With r2SCAN+U+rVV10, we obtain for Tl₂GaCrCl₆ in P1̄ a nearest neighbours (Cr–Cl) of 2.36 Å, a nearest neighbours (Ga–Cl) of 2.74 Å and a nearest neighbours (Tl–Cl) of 3.26 Å.
Calculations on La₃NiAg in C2/m with r2SCAN yield a nearest neighbours (La–Ni) of 2.68 Å, a nearest neighbours (Ag–Ag) of 2.77 Å and a nearest neighbours (La–Ag) of 3.18 Å.
Calculations on Ti₃MoPd₂ in Cmmm with r2SCAN yield a nearest neighbours (Ti–Mo) of 2.68 Å and a nearest neighbours (Ti–Pd) of 2.71 Å.
Calculations on Sc₂Mg₃Zr₂ in Cmmm with r2SCAN yield a nearest neighbours (Mg–Mg) of 3.13 Å and a nearest neighbours (Sc–Zr) of 3.15 Å.
Calculations on PtGaSi in P4/nmm with r2SCAN yield a nearest neighbours (Pt–Si) of 2.44 Å and a nearest neighbours (Pt–Ga) of 2.63 Å.
With r2SCAN, we obtain for YMnC₂ in Cmcm a nearest neighbours (C–C) of 1.41 Å, a nearest neighbours (Mn–C) of 2.03 Å and a nearest neighbours (Y–C) of 2.59 Å.
With r2SCAN, we obtain for CaYSi₂ in Cmcm a nearest neighbours (Si–Si) of 2.40 Å, a nearest neighbours (Y–Si) of 2.98 Å and a nearest neighbours (Ca–Si) of 3.09 Å.
Calculations on GaSbTe₃ in P2₁/m with r2SCAN+rVV10 yield a nearest neighbours (Ga–Te) of 2.58 Å and a nearest neighbours (Sb–Te) of 2.88 Å.